DFT results

r2SCAN meta-GGA predicts that orthorhombic LaMn2AsN [Cmcm, #63] has a largest atomic moment of 3.12 μB, a magnetisation of 0.00 T, a size of the spin polarisation at Fermi level of 0.00 % and a lead of parallel spins over the best other order of -259 meV per magnetic atom. r2SCAN+U predicts that RhTiCl6 [C2] has a largest atomic moment of 0.82 μB, a magnetisation of 0.00 T and a lead of parallel spins over the best other order of -1 meV per magnetic atom. r2SCAN meta-GGA predicts that orthorhombic Sr5In [Pnma, #62] has a largest atomic moment of 0.21 μB, a magnetisation of 0.03 T and a size of the spin polarisation at Fermi level of 26 %. r2SCAN+rVV10 gives triclinic TcTe7S4O28 [P1, #1] (remark: the magnetic order is undecided) a largest atomic moment of 1.59 μB, a magnetisation of 0.06 T and a lead of parallel spins over the best other order of 0.0 meV per magnetic atom. r2SCAN meta-GGA predicts that orthorhombic Mn3N [Cmcm, #63] has a largest atomic moment of 3.21 μB, a magnetisation of 0.78 T and a size of the spin polarisation at Fermi level of 13 %. r2SCAN+U predicts that orthorhombic Ca8Cr7VO32 [I222, #23] (remark: the magnetic order is undecided) has a largest atomic moment of 0.21 μB, a magnetisation of 0.02 T and a lead of parallel spins over the best other order of 0.0 meV per magnetic atom. r2SCAN+U gives MgVSi2O6 [C2/c] a largest atomic moment of 2.22 μB, a magnetisation of 0.00 T and a lead of parallel spins over the best other order of -120.4 meV per magnetic atom. r2SCAN+rVV10 gives tetragonal GdLu2Al5O12 [I4_122, #98] (remark: the magnetic order is undecided) a largest atomic moment of 6.87 μB, a magnetisation of 0.00 T and a lead of parallel spins over the best other order of -1 meV per magnetic atom. r2SCAN meta-GGA predicts that NdFe4B [P6/mmm] (remark: 4f moments left out) has a largest atomic moment of 2.83 μB, a magnetisation of 1.21 T, a size of the spin polarisation at Fermi level of 14 % and a lead of parallel spins over the best other order of 13 meV per magnetic atom. r2SCAN+rVV10 predicts that orthorhombic GdSc23Te12Se24 [Pmm2, #25] (remark: the magnetic order is undecided) has a largest atomic moment of 6.97 μB, a magnetisation of 0.05 T and a lead of parallel spins over the best other order of 0.0 meV per magnetic atom. As measured, CrVO4 (Cmcm) has an ordered moment of 2.1 μB (CrVO4 type, for Cr, neutron diffraction). r2SCAN+U predicts that orthorhombic chromium vanadate has a largest atomic moment of 2.38 μB, a magnetisation of 0.00 T and a lead of parallel spins over the best other order of -8 meV per magnetic atom. HSE06 hybrid DFT predicts that manganotapiolite (manganese tantalate) has a largest atomic moment of 4.22 μB, a magnetisation of 0.00 T and a lead of parallel spins over the best other order of -4 meV per magnetic atom.